At the hybrid DFT (HSE06) level, Y6Bi17HfO36 (P1) shows a theoretical minimum direct band gap of 0.91 eV. According to DFT (r2SCAN), Zr2Te3 (R-3, no. 148) has a bulk elastic modulus of 54 GPa. At the r2SCAN+U+rVV10 level, V6O13 (C2/m) shows a rigidity modulus of 75 GPa and an E of 197 GPa. At the the study of adsorption in HSE06 (starting from r2SCAN's structures) level, the (010) face of TiTa2Mo (Immm, no. 71) shows an adsorption energy E_ads of H at the HSE06 level of -1.158 eV.